DFT results

Ag5AlCl8 [No. 119]
functional: r2SCAN with spin–orbit coupling
hole-band spin splitting: 8 meV
CB spin splitting: 0.00 meV

La2PI2 [No. 164]
functional: r2SCAN+rVV10
L* (CIELAB colour): 49
CIE a*: -3
colour coordinate b*: -8
C*_ab: 8